compound  case  method  remark  change in the anion's energy on relaxing from the neutral's geometry [eV]
gaseous RhOI2  name: diiodooxorhodium  ωB97M-V//ωB97X-D3(BJ)  spin-contaminated  -0.57
gaseous Ta(NH2)2  name: diamidotantalum  ωB97M-V//ωB97X-D3(BJ)  -  -0.09